| Compound | Symmetry | System | Functional | Remark | Result |
|---|---|---|---|---|---|
| 4H-SiC | P63mc | B on C's site next to a vacancy of C, in its lowest form at each charge | r2SCAN meta-GGA | not checked against measurements | lowest diagonal component of the elastic dipole tensor in its principal axes, for charge state -1 and a Fermi level at the valence band edge (positive if it swells the crystal) -9.9 eV; intermediate principal component of the defect elastic dipole in charge state -1, Fermi energy at the valence-band maximum, positive for a defect that expands the host 0.1 eV; highest principal component of the elastic dipole tensor, P$_{max}$ (charge state -1, Fermi level at the valence band maximum, positive for expansion of the host) 22.2 eV |
| HfZrO$_4$ | Pc | C$_{\mathrm{i}}$ center, ordered alloy, lowest-energy configuration along the migration path | HSE06 hybrid DFT | a rival form or path lies close; not checked against measurements | lowest diagonal component of the elastic dipole tensor in its principal axes, for charge state +4 and a Fermi level at the valence band edge (positive if it swells the crystal) 9.0 eV; intermediate principal component of the defect elastic dipole in charge state +4, Fermi energy at the valence-band maximum, positive for a defect that expands the host 20.5 eV; highest principal component of the elastic dipole tensor, P$_{max}$ (charge state +4, Fermi level at the valence band maximum, positive for expansion of the host) 28.3 eV |
| w-AlN | - | Pd$_{\mathrm{Al}}$ center, ground-state configuration in each charge state | DD-r2SCAN | not checked against measurements | lowest diagonal component of the elastic dipole tensor in its principal axes, for charge state +1 and a Fermi level at the valence band edge (positive if it swells the crystal) 7.0 eV; intermediate principal component of the defect elastic dipole in charge state +1, Fermi energy at the valence-band maximum, positive for a defect that expands the host 7.3 eV; highest principal component of the elastic dipole tensor, P$_{max}$ (charge state +1, Fermi level at the valence band maximum, positive for expansion of the host) 7.3 eV |
| InGaZnO$_4$ | P2/m | W$_{\mathrm{Ga}}$ center, cation-ordered structure, lowest-energy configuration for each charge state | DD-r2SCAN | not checked against measurements | lowest diagonal component of the elastic dipole tensor in its principal axes, for charge state +3 and a Fermi level at the valence band edge (positive if it swells the crystal) 8.6 eV; intermediate principal component of the defect elastic dipole in charge state +3, Fermi energy at the valence-band maximum, positive for a defect that expands the host 14.0 eV; highest principal component of the elastic dipole tensor, P$_{max}$ (charge state +3, Fermi level at the valence band maximum, positive for expansion of the host) 26.3 eV |
| diamond cubic Si | - | W$_{\mathrm{i}}$ center, ground-state configuration in each charge state | DD-r2SCAN | - | lowest diagonal component of the elastic dipole tensor in its principal axes, for charge state +1 and a Fermi level at the valence band edge (positive if it swells the crystal) 2.9 eV; intermediate principal component of the defect elastic dipole in charge state +1, Fermi energy at the valence-band maximum, positive for a defect that expands the host 2.9 eV; highest principal component of the elastic dipole tensor, P$_{max}$ (charge state +1, Fermi level at the valence band maximum, positive for expansion of the host) 3.2 eV |
| alpha-GaN | - | (V$_{\mathrm{Ga}}$ + Ca$_{\mathrm{Ga}}$) complex, most stable configuration on the diffusion path | HSE06 hybrid DFT | the pair may not be bound; a rival form or path lies close; not checked against measurements | lowest diagonal component of the elastic dipole tensor in its principal axes, for charge state -4 and a Fermi level at the valence band edge (positive if it swells the crystal) 19.3 eV; intermediate principal component of the defect elastic dipole in charge state -4, Fermi energy at the valence-band maximum, positive for a defect that expands the host 20.5 eV; highest principal component of the elastic dipole tensor, P$_{max}$ (charge state -4, Fermi level at the valence band maximum, positive for expansion of the host) 24.8 eV |
| diamond (C) | - | Y$_{\mathrm{C}}$ center, ground-state configuration in each charge state | r2SCAN meta-GGA | the spin is unsure | lowest diagonal component of the elastic dipole tensor in its principal axes, for charge state +1 and a Fermi level at the valence band edge (positive if it swells the crystal) 34.4 eV; intermediate principal component of the defect elastic dipole in charge state +1, Fermi energy at the valence-band maximum, positive for a defect that expands the host 47.1 eV; highest principal component of the elastic dipole tensor, P$_{max}$ (charge state +1, Fermi level at the valence band maximum, positive for expansion of the host) 64.0 eV |
| HfO$_2$ | Pca2$_1$ | (Ti$_{\mathrm{Hf}}$ + C$_{\mathrm{O}}$) complex, ground-state configuration in each charge state | r2SCAN meta-GGA | the pair may not be bound; the supercell may bias an open shell's anisotropy; not checked against measurements | lowest diagonal component of the elastic dipole tensor in its principal axes, for charge state -3 and a Fermi level at the valence band edge (positive if it swells the crystal) 7.3 eV; intermediate principal component of the defect elastic dipole in charge state -3, Fermi energy at the valence-band maximum, positive for a defect that expands the host 17.3 eV; highest principal component of the elastic dipole tensor, P$_{max}$ (charge state -3, Fermi level at the valence band maximum, positive for expansion of the host) 21.1 eV |